| Crystal | Space group | Functional | Formation energy [eV per atom] |
|---|---|---|---|
| Hf2ScB6 | P63/mmc, No. 194 | DFT-r2SCAN | -1.03 |
| Mn3YLa2P3O3 | P4/nmm, No. 129 | DFT-r2SCAN | -2.22 |
| Cs2BaI4 | Fd-3m | DFT-PBE | -1.61 |
| GdClF | R3m, No. 160 | r2SCAN+rVV10 | -2.99 |